DFT results

We ran transition-state theory with Eckart tunneling on CCSD(T)//ωB97X-D3(BJ) on the gas-phase reaction between ZrCl4 and atomic H yielding ZrCl3 and HCl by abstraction (remark: not checked against measurements; its basis overbinds saddles with such heavy atoms, so the barrier is probably too low) and found that its log10 of the bimolecular rate constant in cm³/(molecule·s) at 100 °C (high-pressure limit) is -16.9, its log10 of the bimolecular rate constant in cm³/(molecule·s) at 200 °C (high-pressure limit) is -15.4, its log10 of the bimolecular rate constant in cm³/(molecule·s) at 300 °C (high-pressure limit) is -14.4 and its log10 of the bimolecular rate constant in cm³/(molecule·s) at 400 °C (high-pressure limit) is -13.7.

We ran transition-state theory with Eckart tunneling on PBE0-D3(BJ)//ωB97X-D3(BJ) on the gas-phase reaction HfCpCl3 + Si(NH2)4 → Hf(NH2)CpCl2 + SiCl(NH2)3 (second reactant: a molecular model of an amino group; surface modeled: silicon nitride) (remark: not checked against measurements; the pair has a much lower bound form, so the molecule may stay on the site instead; another of the model's groups binds in the highest saddle, which may lie too low; overstated, as the saddle lies below the reactants) and found that its log10 of the bimolecular rate constant in cm³/(molecule·s) at 100 °C (high-pressure limit) is -14.8, its log10 of the bimolecular rate constant in cm³/(molecule·s) at 200 °C (high-pressure limit) is -14.8, its log10 of the bimolecular rate constant in cm³/(molecule·s) at 300 °C (high-pressure limit) is -15.2 and its log10 of the bimolecular rate constant in cm³/(molecule·s) at 400 °C (high-pressure limit) is -15.5.

When the gas-phase reaction MoOCl4 + Si(NH2)(OSiH3)3 → Mo(NHSi(OSiH3)3)(OH)Cl4 (second reactant: a molecular model of an amino group on oxide; surface modeled: silicon oxynitride) is calculated with transition-state theory with Eckart tunneling on ωB97M-V//ωB97X-D3(BJ) (ωB97X-V for some structures) (remark: not checked against measurements), the log10 of the bimolecular rate constant in cm³/(molecule·s) at 100 °C (high-pressure limit) is -36.8, the log10 of the bimolecular rate constant in cm³/(molecule·s) at 200 °C (high-pressure limit) is -32.7, the log10 of the bimolecular rate constant in cm³/(molecule·s) at 300 °C (high-pressure limit) is -29.9 and the log10 of the bimolecular rate constant in cm³/(molecule·s) at 400 °C (high-pressure limit) is -28.0.

When the protonolysis reaction TiBr4(g) + HI(g) → TiBr3I(g) + HBr(g) is calculated with transition-state theory with Eckart tunneling on r2SCAN-D4//ωB97X-D3(BJ) (remark: the same calculation in ωB97M-V missed its lab check on rates), the log10 of the bimolecular rate constant in cm³/(molecule·s) at 100 °C (high-pressure limit) is -19.8, the log10 of the bimolecular rate constant in cm³/(molecule·s) at 200 °C (high-pressure limit) is -18.2, the log10 of the bimolecular rate constant in cm³/(molecule·s) at 300 °C (high-pressure limit) is -17.1 and the log10 of the bimolecular rate constant in cm³/(molecule·s) at 400 °C (high-pressure limit) is -16.3.

We ran transition-state theory with Eckart tunneling on r2SCAN-D4//ωB97X-D3(BJ) on the gas-phase ligand exchange SiH3N(CH3)2 + AlH3 → SiH4 + AlH2(N(CH3)2) (remark: not checked against measurements; overstated, as the saddle lies below the reactants) and found that its log10 of the bimolecular rate constant in cm³/(molecule·s) at 100 °C (high-pressure limit) is -9.3, its log10 of the bimolecular rate constant in cm³/(molecule·s) at 200 °C (high-pressure limit) is -9.4, its log10 of the bimolecular rate constant in cm³/(molecule·s) at 300 °C (high-pressure limit) is -9.8 and its log10 of the bimolecular rate constant in cm³/(molecule·s) at 400 °C (high-pressure limit) is -10.3.

When the gas-phase protolysis SiH(CH3)3 + HCOOH → Si(CH3)3(OCHO) + H2 is calculated with transition-state theory with Eckart tunneling on r2SCAN-D4//ωB97X-D3(BJ) (remark: the same calculation in ωB97M-V missed its lab check on rates), the log10 of the bimolecular rate constant in cm³/(molecule·s) at 100 °C (high-pressure limit) is -27.8, the log10 of the bimolecular rate constant in cm³/(molecule·s) at 200 °C (high-pressure limit) is -25.0, the log10 of the bimolecular rate constant in cm³/(molecule·s) at 300 °C (high-pressure limit) is -23.2 and the log10 of the bimolecular rate constant in cm³/(molecule·s) at 400 °C (high-pressure limit) is -21.8.

We ran transition-state theory with Eckart tunneling on PW6B95-D3(BJ)//ωB97X-D3(BJ) on the gas-phase oxidative addition Ir(MeCp) + H2O → IrH(MeCp)(OH) (remark: the same calculation in ωB97M-V missed its lab check on rates; needs a change of spin, so may be far slower; overstated, as the saddle lies below the reactants; may be far slower at low pressure; strong spin-orbit coupling is left out) and found that its singlet-channel log₁₀[k∞(100 °C)/(cm³ molecule⁻¹ s⁻¹)] is -9.3, its singlet-channel log₁₀[k∞(200 °C)/(cm³ molecule⁻¹ s⁻¹)] is -9.3, its singlet-channel log₁₀[k∞(300 °C)/(cm³ molecule⁻¹ s⁻¹)] is -9.5 and its singlet-channel log₁₀[k∞(400 °C)/(cm³ molecule⁻¹ s⁻¹)] is -9.9.

When the gas-phase insertion pathway from SiCl(CH3)3 + SiH2 to CH3SiH2SiCl(CH3)CH3 is calculated with transition-state theory with Eckart tunneling on CCSD(T)//ωB97X-D3(BJ) (remark: the same calculation in ωB97M-V missed its lab check on rates; may be far slower at low pressure), the log10 of the bimolecular rate constant in cm³/(molecule·s) at 100 °C (high-pressure limit) is -20.3, the log10 of the bimolecular rate constant in cm³/(molecule·s) at 200 °C (high-pressure limit) is -19.1, the log10 of the bimolecular rate constant in cm³/(molecule·s) at 300 °C (high-pressure limit) is -18.2 and the log10 of the bimolecular rate constant in cm³/(molecule·s) at 400 °C (high-pressure limit) is -17.5.

We ran transition-state theory with Eckart tunneling on PBE0-D3(BJ)//ωB97X-D3(BJ) on the gas-phase abstraction Ru(EtCp)(dmpd) + OH → Ru(cyclo[C(CH2CH2)CHCHCHCH])(dmpd) + H2O (dmpd: 2,4-dimethylpentadienyl) (remark: not checked against measurements; overstated, as the saddle lies below the reactants; the pair may be trapped as a complex) and found that its log10 of the bimolecular rate constant in cm³/(molecule·s) at 100 °C (high-pressure limit) is -9.9, its log10 of the bimolecular rate constant in cm³/(molecule·s) at 200 °C (high-pressure limit) is -10.6, its log10 of the bimolecular rate constant in cm³/(molecule·s) at 300 °C (high-pressure limit) is -11.1 and its log10 of the bimolecular rate constant in cm³/(molecule·s) at 400 °C (high-pressure limit) is -11.4.

We ran transition-state theory with Eckart tunneling on ωB97M-V//ωB97X-D3(BJ) on gas-phase silyl group transfer between RhCl(PF3)2 and SiH2Cl2 producing Rh(SiHCl2)(PF3)2 and HCl (remark: not checked against measurements; overstated, as the saddle lies below the reactants) and found that its log10 of the bimolecular rate constant in cm³/(molecule·s) at 100 °C (high-pressure limit) is -14.8, its log10 of the bimolecular rate constant in cm³/(molecule·s) at 200 °C (high-pressure limit) is -14.8, its log10 of the bimolecular rate constant in cm³/(molecule·s) at 300 °C (high-pressure limit) is -14.8 and its log10 of the bimolecular rate constant in cm³/(molecule·s) at 400 °C (high-pressure limit) is -14.8.

When the gas-phase addition Ta((CH3)3CN)(N(CH3)2)3 + BH3 → TaH(BH2NC(CH3)3)(N(CH3)2)3 is calculated with transition-state theory with Eckart tunneling on PBE0-D3(BJ)//ωB97X-D3(BJ) (remark: not checked against measurements; in ωB97M-V at 300 °C it's limited by collisions, so only an upper bound; part of the path wasn't followed, so the barrier may be higher; overstated, as the saddle lies below the reactants; may be far slower at low pressure; the pair may be trapped as a complex), the log10 of the bimolecular rate constant in cm³/(molecule·s) at 100 °C (high-pressure limit) is -9.2, the log10 of the bimolecular rate constant in cm³/(molecule·s) at 200 °C (high-pressure limit) is -9.2, the log10 of the bimolecular rate constant in cm³/(molecule·s) at 300 °C (high-pressure limit) is -9.1 and the log10 of the bimolecular rate constant in cm³/(molecule·s) at 400 °C (high-pressure limit) is -9.1.

When the gas-phase reaction Hf(CH3O)3Cp + SiH(NH2)3 → HfH(CH3O)2Cp + Si(NH2)3(OCH3) (second reactant: a molecular model of a hydride on nitride; surface modeled: silicon nitride) is calculated with transition-state theory with Eckart tunneling on PBE0-D3(BJ)//ωB97X-D3(BJ) (remark: not checked against measurements; another of the model's groups binds in the highest saddle, which may lie too low; overstated, as the saddle lies below the reactants), the log10 of the bimolecular rate constant in cm³/(molecule·s) at 100 °C (high-pressure limit) is -17.9, the log10 of the bimolecular rate constant in cm³/(molecule·s) at 200 °C (high-pressure limit) is -17.8, the log10 of the bimolecular rate constant in cm³/(molecule·s) at 300 °C (high-pressure limit) is -17.7 and the log10 of the bimolecular rate constant in cm³/(molecule·s) at 400 °C (high-pressure limit) is -17.6.

When the gas-phase reaction MoOCl4 + Si(OOH)(OSiH3)3 → Mo(OOSi(OSiH3)3)(OH)Cl4 (second reactant: a molecular model of a hydroperoxide; surface modeled: silica) is calculated with transition-state theory with Eckart tunneling on r2SCAN-D4//ωB97X-D3(BJ) (remark: not checked against measurements; another of the model's groups binds in the highest saddle, which may lie too low), the log10 of the bimolecular rate constant in cm³/(molecule·s) at 100 °C (high-pressure limit) is -27.8, the log10 of the bimolecular rate constant in cm³/(molecule·s) at 200 °C (high-pressure limit) is -25.7, the log10 of the bimolecular rate constant in cm³/(molecule·s) at 300 °C (high-pressure limit) is -24.3 and the log10 of the bimolecular rate constant in cm³/(molecule·s) at 400 °C (high-pressure limit) is -23.3.

When the gas-phase reaction MoH2Cp2 + SiH3NHSiH3 → MoH(N(SiH3)2)Cp2 + H2 (second reactant: a molecular model of an imide bridge; surface modeled: silicon nitride) is calculated with transition-state theory with Eckart tunneling on ωB97M-V//ωB97X-D3(BJ) (remark: not checked against measurements), the log10 of the bimolecular rate constant in cm³/(molecule·s) at 100 °C (high-pressure limit) is -47.1, the log10 of the bimolecular rate constant in cm³/(molecule·s) at 200 °C (high-pressure limit) is -40.3, the log10 of the bimolecular rate constant in cm³/(molecule·s) at 300 °C (high-pressure limit) is -35.8 and the log10 of the bimolecular rate constant in cm³/(molecule·s) at 400 °C (high-pressure limit) is -32.6.

We ran transition-state theory with Eckart tunneling on r2SCAN-D4//ωB97X-D3(BJ) (ωB97X-V for some structures) on the gas-phase reaction MoOF4 + SiF(OH)(OSiH3)2 → MoO(OSiF(OSiH3)2)F3 + HF (second reactant: a molecular model of a silanol beside a fluoride; surface modeled: silica) (remark: not checked against measurements) and found that its log10 of the bimolecular rate constant in cm³/(molecule·s) at 100 °C (high-pressure limit) is -17.6, its log10 of the bimolecular rate constant in cm³/(molecule·s) at 200 °C (high-pressure limit) is -17.4, its log10 of the bimolecular rate constant in cm³/(molecule·s) at 300 °C (high-pressure limit) is -17.2 and its log10 of the bimolecular rate constant in cm³/(molecule·s) at 400 °C (high-pressure limit) is -17.0.

When the gas-phase ligand exchange Rh(acac)3 + BH3 → RhH(acac)2 + BH2OC(CH3)(CHC(CH3)(O)) (acac: acetylacetonate) is calculated with transition-state theory with Eckart tunneling on PW6B95-D3(BJ)//ωB97X-D3(BJ) (remark: not checked against measurements; overstated, as the saddle lies below the reactants), the log10 of the bimolecular rate constant in cm³/(molecule·s) at 100 °C (high-pressure limit) is -13.5, the log10 of the bimolecular rate constant in cm³/(molecule·s) at 200 °C (high-pressure limit) is -13.4, the log10 of the bimolecular rate constant in cm³/(molecule·s) at 300 °C (high-pressure limit) is -13.4 and the log10 of the bimolecular rate constant in cm³/(molecule·s) at 400 °C (high-pressure limit) is -13.3.

We ran transition-state theory with Eckart tunneling on r2SCAN-D4//ωB97X-D3(BJ) on gas-phase silyl group transfer between PtCl2(CO)2 and SiH4 producing Pt(SiH3)Cl(CO)2 and HCl (remark: not checked against measurements) and found that its log10 of the bimolecular rate constant in cm³/(molecule·s) at 100 °C (high-pressure limit) is -27.3, its log10 of the bimolecular rate constant in cm³/(molecule·s) at 200 °C (high-pressure limit) is -24.3, its log10 of the bimolecular rate constant in cm³/(molecule·s) at 300 °C (high-pressure limit) is -22.3 and its log10 of the bimolecular rate constant in cm³/(molecule·s) at 400 °C (high-pressure limit) is -20.8.

When the oxidative addition reaction Mo(CO)5 + HI → MoHI(CO)5 in the gas phase is calculated with transition-state theory with Eckart tunneling on PW6B95-D3(BJ)//ωB97X-D3(BJ) (remark: the same calculation in ωB97M-V missed its lab check on rates; in ωB97M-V at 300 °C it's limited by collisions, so only an upper bound; part of the path wasn't followed, so the barrier may be higher; one step's saddle wasn't found in DFT; overstated, as the saddle lies below the reactants; may be far slower at low pressure), the log10 of the bimolecular rate constant in cm³/(molecule·s) at 100 °C (high-pressure limit) is -9.6, the log10 of the bimolecular rate constant in cm³/(molecule·s) at 200 °C (high-pressure limit) is -9.6, the log10 of the bimolecular rate constant in cm³/(molecule·s) at 300 °C (high-pressure limit) is -9.5 and the log10 of the bimolecular rate constant in cm³/(molecule·s) at 400 °C (high-pressure limit) is -9.5.

We ran transition-state theory with Eckart tunneling on PW6B95-D3(BJ)//ωB97X-D3(BJ) on the gas-phase reaction CH3CH2OH + Si(NH2)(OSiH3)3 → NH3 + Si(OSiH3)3(OCH2CH3) (second reactant: a molecular model of an amino group on oxide; surface modeled: silicon oxynitride) (remark: not checked against measurements) and found that its log10 of the bimolecular rate constant in cm³/(molecule·s) at 100 °C (high-pressure limit) is -25.3, its log10 of the bimolecular rate constant in cm³/(molecule·s) at 200 °C (high-pressure limit) is -23.6, its log10 of the bimolecular rate constant in cm³/(molecule·s) at 300 °C (high-pressure limit) is -22.4 and its log10 of the bimolecular rate constant in cm³/(molecule·s) at 400 °C (high-pressure limit) is -21.5.

We ran transition-state theory with Eckart tunneling on r2SCAN-D4//ωB97X-D3(BJ) (ωB97X-V for some structures) on the gas-phase silylation MoOCl4 + SiH4 → MoO(SiH3)Cl3 + HCl (remark: not checked against measurements) and found that its log10 of the bimolecular rate constant in cm³/(molecule·s) at 100 °C (high-pressure limit) is -28.8, its log10 of the bimolecular rate constant in cm³/(molecule·s) at 200 °C (high-pressure limit) is -25.4, its log10 of the bimolecular rate constant in cm³/(molecule·s) at 300 °C (high-pressure limit) is -23.1 and its log10 of the bimolecular rate constant in cm³/(molecule·s) at 400 °C (high-pressure limit) is -21.5.

We ran transition-state theory with Eckart tunneling on CCSD(T)//ωB97X-D3(BJ) on the gas-phase insertion BCl3 + SiCl2 → BCl2SiCl3 (remark: the same calculation in ωB97M-V missed its lab check on rates; may be far slower at low pressure) and found that its log10 of the bimolecular rate constant in cm³/(molecule·s) at 100 °C (high-pressure limit) is -15.8, its log10 of the bimolecular rate constant in cm³/(molecule·s) at 200 °C (high-pressure limit) is -15.5, its log10 of the bimolecular rate constant in cm³/(molecule·s) at 300 °C (high-pressure limit) is -15.2 and its log10 of the bimolecular rate constant in cm³/(molecule·s) at 400 °C (high-pressure limit) is -15.0.

When the ligand redistribution GeH4(g) + Al(CH3)3(g) → GeH3CH3(g) + AlH(CH3)2(g) is calculated with transition-state theory with Eckart tunneling on CCSD(T)//ωB97X-D3(BJ) (remark: not checked against measurements; its basis overbinds saddles with such heavy atoms, so the barrier is probably too low), the log10 of the bimolecular rate constant in cm³/(molecule·s) at 100 °C (high-pressure limit) is -30.4, the log10 of the bimolecular rate constant in cm³/(molecule·s) at 200 °C (high-pressure limit) is -26.8, the log10 of the bimolecular rate constant in cm³/(molecule·s) at 300 °C (high-pressure limit) is -24.4 and the log10 of the bimolecular rate constant in cm³/(molecule·s) at 400 °C (high-pressure limit) is -22.7.

When the gas-phase abstraction Rh(cod)Cp + H → Rh(cyclo[CH2CH2CHCHCH2CHCHCH])Cp + H2 (cod: 1,5-cyclooctadiene) is calculated with transition-state theory with Eckart tunneling on ωB97M-V//ωB97X-D3(BJ) (remark: not checked against measurements), the log10 of the bimolecular rate constant in cm³/(molecule·s) at 100 °C (high-pressure limit) is -13.0, the log10 of the bimolecular rate constant in cm³/(molecule·s) at 200 °C (high-pressure limit) is -12.5, the log10 of the bimolecular rate constant in cm³/(molecule·s) at 300 °C (high-pressure limit) is -12.2 and the log10 of the bimolecular rate constant in cm³/(molecule·s) at 400 °C (high-pressure limit) is -11.9.

When the gas-phase ligand exchange Cu(acac)2 + AlH(CH3)2 → CuH(acac) + Al(acac)(CH3)2 (acac: acetylacetonate) is calculated with transition-state theory with Eckart tunneling on PBE0-D3(BJ)//ωB97X-D3(BJ) (remark: not checked against measurements; in ωB97M-V at 300 °C it's limited by collisions, so only an upper bound; overstated, as the saddle lies below the reactants), the log10 of the bimolecular rate constant in cm³/(molecule·s) at 100 °C (high-pressure limit) is -9.5, the log10 of the bimolecular rate constant in cm³/(molecule·s) at 200 °C (high-pressure limit) is -9.4, the log10 of the bimolecular rate constant in cm³/(molecule·s) at 300 °C (high-pressure limit) is -9.4 and the log10 of the bimolecular rate constant in cm³/(molecule·s) at 400 °C (high-pressure limit) is -9.4.

When the gas-phase reaction WCl5 + Si(OH)2(OSiH3)2 → W(OSi(OH)(OSiH3)2)Cl4 + HCl (second reactant: a molecular model of a geminal silanol; surface modeled: silica) is calculated with transition-state theory with Eckart tunneling on PBE0-D3(BJ)//ωB97X-D3(BJ) (remark: not checked against measurements; overstated, as the saddle lies below the reactants; strong spin-orbit coupling is left out), the log10 of the bimolecular rate constant in cm³/(molecule·s) at 100 °C (high-pressure limit) is -14.1, the log10 of the bimolecular rate constant in cm³/(molecule·s) at 200 °C (high-pressure limit) is -14.6, the log10 of the bimolecular rate constant in cm³/(molecule·s) at 300 °C (high-pressure limit) is -14.9 and the log10 of the bimolecular rate constant in cm³/(molecule·s) at 400 °C (high-pressure limit) is -15.1.

When the gas-phase silylation Ir(EtCp)(chd) + SiH4 → Ir(SiH3)(chd) + EtCpH (EtCpH: 1-ethylcyclopentadiene, chd: 1,3-cyclohexadiene) is calculated with transition-state theory with Eckart tunneling on r2SCAN-D4//ωB97X-D3(BJ) (remark: not checked against measurements; in ωB97M-V at 300 °C it's limited by the products' separation, so only an upper bound; part of the path wasn't followed, so the barrier may be higher), the log10 of the bimolecular rate constant in cm³/(molecule·s) at 100 °C (high-pressure limit) is -33.5, the log10 of the bimolecular rate constant in cm³/(molecule·s) at 200 °C (high-pressure limit) is -27.7, the log10 of the bimolecular rate constant in cm³/(molecule·s) at 300 °C (high-pressure limit) is -24.0 and the log10 of the bimolecular rate constant in cm³/(molecule·s) at 400 °C (high-pressure limit) is -21.4.

When the gas-phase reaction between Al(CH3)2Cl and atomic H yielding Al(CH2)(CH3)Cl and H2 by abstraction is calculated with transition-state theory with Eckart tunneling on r2SCAN-D4//ωB97X-D3(BJ), the log10 of the bimolecular rate constant in cm³/(molecule·s) at 100 °C (high-pressure limit) is -11.1, the log10 of the bimolecular rate constant in cm³/(molecule·s) at 200 °C (high-pressure limit) is -11.0, the log10 of the bimolecular rate constant in cm³/(molecule·s) at 300 °C (high-pressure limit) is -10.9 and the log10 of the bimolecular rate constant in cm³/(molecule·s) at 400 °C (high-pressure limit) is -10.8.

When the gas-phase formation of Rh(SiH2Cl)(acac)Cl(CO) from Rh(acac)(CO) and SiH2Cl2 via oxidative addition (acac: acetylacetonate) is calculated with transition-state theory with Eckart tunneling on PW6B95-D3(BJ)//ωB97X-D3(BJ) (remark: the same calculation in ωB97M-V missed its lab check on rates; in ωB97M-V at 300 °C it's limited by collisions, so only an upper bound; overstated, as the saddle lies below the reactants; may be far slower at low pressure), the log10 of the bimolecular rate constant in cm³/(molecule·s) at 100 °C (high-pressure limit) is -9.6, the log10 of the bimolecular rate constant in cm³/(molecule·s) at 200 °C (high-pressure limit) is -9.5, the log10 of the bimolecular rate constant in cm³/(molecule·s) at 300 °C (high-pressure limit) is -9.5 and the log10 of the bimolecular rate constant in cm³/(molecule·s) at 400 °C (high-pressure limit) is -9.6.

We ran transition-state theory with Eckart tunneling on PW6B95-D3(BJ)//ωB97X-D3(BJ) on the gas-phase ligand exchange Cu(Me-amd) + Al(CH3)3 → Cu(CH3) + Al(Me-amd)(CH3)2 (Me-amd: N,N'-dimethylacetamidinate) (remark: not checked against measurements; in ωB97M-V at 300 °C it's limited by collisions, so only an upper bound; overstated, as the saddle lies below the reactants) and found that its log10 of the bimolecular rate constant in cm³/(molecule·s) at 100 °C (high-pressure limit) is -9.5, its log10 of the bimolecular rate constant in cm³/(molecule·s) at 200 °C (high-pressure limit) is -9.4, its log10 of the bimolecular rate constant in cm³/(molecule·s) at 300 °C (high-pressure limit) is -9.4 and its log10 of the bimolecular rate constant in cm³/(molecule·s) at 400 °C (high-pressure limit) is -9.4.

When the ligand redistribution TiBr4(g) + Si2H6(g) → TiHBr3(g) + SiH3SiH2Br(g) is calculated with transition-state theory with Eckart tunneling on r2SCAN-D4//ωB97X-D3(BJ) (remark: not checked against measurements), the log10 of the bimolecular rate constant in cm³/(molecule·s) at 100 °C (high-pressure limit) is -29.9, the log10 of the bimolecular rate constant in cm³/(molecule·s) at 200 °C (high-pressure limit) is -26.5, the log10 of the bimolecular rate constant in cm³/(molecule·s) at 300 °C (high-pressure limit) is -24.2 and the log10 of the bimolecular rate constant in cm³/(molecule·s) at 400 °C (high-pressure limit) is -22.6.

When the gas-phase abstraction Ru(EtCp)(dmpd) + H → Ru(cyclo[C(CH2CH2)CHCHCHCH])(dmpd) + H2 (dmpd: 2,4-dimethylpentadienyl) is calculated with transition-state theory with Eckart tunneling on ωB97M-V//ωB97X-D3(BJ) (remark: not checked against measurements), the log10 of the bimolecular rate constant in cm³/(molecule·s) at 100 °C (high-pressure limit) is -16.5, the log10 of the bimolecular rate constant in cm³/(molecule·s) at 200 °C (high-pressure limit) is -15.3, the log10 of the bimolecular rate constant in cm³/(molecule·s) at 300 °C (high-pressure limit) is -14.5 and the log10 of the bimolecular rate constant in cm³/(molecule·s) at 400 °C (high-pressure limit) is -13.9.

When the homogeneous gas reaction ScCl3 + CH3 → ScCl2 + CH3Cl (abstraction route) is calculated with transition-state theory with Eckart tunneling on PBE0-D3(BJ)//ωB97X-D3(BJ) (remark: not checked against measurements; in ωB97M-V at 300 °C it's limited by the products' separation, so only an upper bound), the log10 of the bimolecular rate constant in cm³/(molecule·s) at 100 °C (high-pressure limit) is -30.2, the log10 of the bimolecular rate constant in cm³/(molecule·s) at 200 °C (high-pressure limit) is -25.9, the log10 of the bimolecular rate constant in cm³/(molecule·s) at 300 °C (high-pressure limit) is -23.1 and the log10 of the bimolecular rate constant in cm³/(molecule·s) at 400 °C (high-pressure limit) is -21.1.